DFT results

formula; space group; case; theory; remark; result
tetragonal Ni2La3O6; I4/mmm, tetragonal; -; r2SCAN+U; -; "E_hull 91 meV atom⁻¹; density 6.76 g/cc"
CoIr; I41/amd; -; r2SCAN + spin-orbit coupling; -; orbital moment per Co atom (M ∥ a) 0.098 Bohr magnetons
orthorhombic TaSnTi2O8; Cmmm, orthorhombic; -; r2SCAN+U shifted to the HSE06 gap; -; direct contribution to the absorption coefficient at 589 nm 5.6 per μm
tetragonal CoMn3; I4/mmm, tetragonal; -; r2SCAN meta-GGA; -; "CIE a* -1; CIELAB b* (+ yellow, − blue) -3; chroma in the CIE L*a*b* colour space 3"
rhombohedral Co3Hf2Sc2; R-3m, rhombohedral; -; r2SCAN + spin-orbit coupling; -; "m_orb(Sc) for M ∥ c -0.013 Bohr magnetons; m_orb(Hf) for M ∥ c -0.001 Bohr magnetons; orbital moment per Sc atom (M ∥ a) -0.007 Bohr magnetons"
rhombohedral HfSc2N2; R-3m, rhombohedral; -; r2SCAN meta-GGA; -; "450 nm reflectance 44 %; 550 nm reflectance 50 %; 633 nm reflectance 55 %; 650 nm reflectance 56 %"
monoclinic Mn3CoMgO8; Cm, monoclinic; -; r2SCAN+U; -; "mean Mg Bader volume 5.4 Å^3; mean Co Bader volume 9.1 Å^3; mean Mn Bader volume 6.8 Å^3; mean O Bader volume 13.2 Å^3"
rhombohedral Ta4Ag2O11; R-3c, rhombohedral; W at the Ta position (WTa), site 6b at 0 0 0; r2SCAN with HSE06 band edges; -; "(+1/0) donor level above the valence band 3.33 eV; donor ionization energy (+1/0) 0.80 eV; acceptor ionization energy (0/−1) 3.51 eV; (0/−1) acceptor level below the conduction band 0.62 eV; (−1/−2) double acceptor level above the valence band 3.75 eV; (−1/−2) double acceptor level below the conduction band 0.38 eV"
orthorhombic SnAg2TeS2; Imm2, orthorhombic; Sb at the Sn position (SbSn); HSE06 hybrid DFT; -; "(+1/0) donor level above the valence band 0.46 eV; donor ionization energy (+1/0) 0.48 eV; acceptor ionization energy (0/−1) 0.93 eV; (0/−1) acceptor level below the conduction band 0.01 eV"
triclinic Cr3AlFeMgO8; P1, triclinic; -; r2SCAN meta-GGA; -; Curie-Weiss temperature θCW -230 K
orthorhombic BiLa6S4; Cmcm, orthorhombic; -; r2SCAN+rVV10; -; interstitial electron count per f.u. 0.03
BiSb3Te6; Cm; Te on Bi's site; HSE06 hybrid DFT; further charges may be stable; "(+1/0) donor level above the valence band 0.41 eV; donor ionization energy (+1/0) 0.11 eV; acceptor ionization energy (0/−1) 0.49 eV; (0/−1) acceptor level below the conduction band 0.02 eV"
Bi2Te3; P-3m1; holes; r2SCAN + spin-orbit coupling; The undoped crystal's own electrons and holes change the coefficient by 10 μV/K or more up to 10¹⁹ per cm³ at 300 K, up to 10²⁰ at 600 K and up to 10²⁰ at 900 K, and the second set's often at heavier doping and lower temperature too. Those values, of which some even have their sign reversed, hang on the gap, and on giving electrons and holes the same relaxation time. r2SCAN usually makes a gap too narrow. HSE06 gives these bands a gap of 0.11 eV; "thermoelectric power at 900 K and a carrier density of 1e+18 cm⁻³ -22 μV/K; thermoelectric power at 900 K and a carrier density of 1e+19 cm⁻³ -4 μV/K"
trigonal SnBiSbO6; P-31c, trigonal; Al at the Sn position (AlSn), in the growth that favours it most; r2SCAN with HSE06 band edges; further charges may be stable; formation energy in the +1 charge state with the Fermi level at the valence band maximum 2.56 eV
rhombohedral Ge2TeSe; R3m, rhombohedral; native Te interstitial (Te_i), in the growth that favours it most; r2SCAN+rVV10 with HSE06 band edges; further charges may be stable; "formation energy in the 0 charge state with the Fermi level at the valence band maximum 0.85 eV; formation energy in the -1 charge state with the Fermi level at the valence band maximum 0.86 eV; formation energy in the -2 charge state with the Fermi level at the valence band maximum 0.91 eV"
monoclinic HfO2; P21/c; Ba on Hf's site next to C on O's site; r2SCAN meta-GGA; Ba_Hf–C_O(-1) is lower with its parts further apart; metastable acceptor ionization energy (0/−1) 2.41 eV
Cu2CdSiTeS3; Cm; -; r2SCAN meta-GGA; -; "RMS atomic displacement (S, a axis, 298 K) 0.098 Å; root mean square displacement (RMSD) of S along the crystallographic b axis at 298 K 0.099 Å; rms vibrational amplitude of sulfur in the c direction at 298 K 0.095 Å"
orthorhombic PbBaO3; Imma, orthorhombic; -; HSE06 + spin-orbit coupling; -; "Seebeck coefficient at zero doping and T = 300 K -222 μV/K; Seebeck coefficient at zero doping and T = 600 K -112 μV/K; Seebeck coefficient at zero doping and T = 900 K -85 μV/K"
Rh(001) deposited on rutile-type TiO2(110); -; -; r2SCAN+rVV10; this method failed a lab check: a work of adhesion's change between two substrates; "ideal work of separation 1.22 J/m²; interfacial work of adhesion (bounded above by 2γ of the metal) 1.22 J/m²; contact angle θ 127 degrees"
monoclinic SrPO3F; P21/c, monoclinic; at 600 K; r2SCAN meta-GGA; -; "50% thermal conductivity accumulation frequency 59 1/cm; 90% thermal conductivity accumulation frequency 527 1/cm"
C13H8BrClFNO; P-1; -; r2SCAN+rVV10 shifted to the HSE06 gap; -; Abbe number Vd 6.5
trigonal Bi2SrO6; P-31m, trigonal; free holes; HSE06 + spin-orbit coupling; The holes are so heavy that they may hop rather than move in bands, which the calculation assumes; "maximum power factor divided by relaxation time at 300 K 21 ×10¹⁰ W/(m K² s); maximum power factor divided by relaxation time at 600 K 24 ×10¹⁰ W/(m K² s); maximum power factor divided by relaxation time at 900 K 25 ×10¹⁰ W/(m K² s)"
triclinic C40H24S2; P-1, triclinic; -; r2SCAN+rVV10 shifted to the HSE06 gap; -; direct contribution to the absorption coefficient at 589 nm 13 per μm
hexagonal Sn2IrRhMg4; P-6m2, hexagonal; -; r2SCAN meta-GGA; -; "electric field gradient Vzz at Ir -4.96 ×10²¹ V/m²; asymmetry parameter of the electric field gradient at Ir 0.00; magnitude of e²qQ/h at the Ir site 97.9 MHz; highest nuclear quadrupole resonance frequency of iridium 48.9 MHz"